* As2SeTe2 [C2/m]: MS2 (remark: doubtful: it includes the strain energy of another functional's geometry) E_form 0.02 eV atom⁻¹
* PbReS2Se2 [P3m1]: rev-vdW-DF2 E_form 0.00 eV atom⁻¹
* Mg2NbTe2 [P63/mmc]: PET-OMat-S (machine-learned potential) (remark: doubtful: it includes the strain energy of another functional's geometry) E_form 0.25 eV atom⁻¹
* cubic perovskite YAlO3 [Pm-3m]: DFT (LDA) E_form -3.61 eV atom⁻¹; vs experimental value: YAlO3 (perovskite, Pnma): formation enthalpy -1813.4 kJ/mol, or -3.7589 eV/atom (298 K)
* thortveitite-type Y2Si2O7: revTPSS (remark: doubtful: it includes the strain energy of another functional's geometry) E_form -3.28 eV atom⁻¹
* Mg4SSeTe2 [Amm2]: PET-MAD-S 1.6+D3(BJ) (machine-learned potential) E_form -1.29 eV atom⁻¹
* RuCo3PtSi10 [Imm2]: rSCAN (remark: doubtful: it includes the strain energy of another functional's geometry) E_form -0.37 eV atom⁻¹
* PrMn4Co8 [I4/mmm]: DFT-PBE E_form 0.06 eV atom⁻¹
* MgAu3 [Pm-3m]: DFT (LDA) E_form -0.42 eV atom⁻¹
* TlGa2As3 [I-4m2]: DFT-PBE E_form -0.17 eV atom⁻¹
* Ba2ZrPbO6 [P4/mmm]: TPSS (remark: doubtful: it includes the strain energy of another functional's geometry) E_form -2.55 eV atom⁻¹
* NbReS2Se2 [P3m1]: r²SCAN+rVV10 (remark: doubtful: it includes the strain energy of another functional's geometry) E_form -0.70 eV atom⁻¹